Simulation summary

According to r2SCAN+rVV10, a full inhibitor layer of pentanenitrile (bound by BuCN → C5H8N* + ½ H2) on clean (110) facet of W (1.48 nm² cell, 2.7 molecules per nm²) has a mean surface-adsorbate C-W bond length of 2.33 Å, a mean surface-adsorbate N-W bond length of 2.12 Å, a mean charge of a molecule's largest adsorbed fragment from Bader analysis of -1.95 e and a change in the cell's dipole moment from the uninhibited surface (positive if its positive end points outward) of 1.28 e Å.